Calculated properties

Calculations on the elementary step HCHO* → HCO* + H* on CH2CHCHCH2-covered Mo(110) with 1.8 preadsorbed CH2CHCHCH2 per nm² (slab cell with a surface area of 1.12 nm²) with rev-vdW-DF2 (remark: this method missed its lab check on clean surfaces' barriers; the layer has a lower arrangement that the search missed; any barrier to entering the layer is left out) yield a transition-state energy referenced to the vapour-phase reactant of -2.04 eV.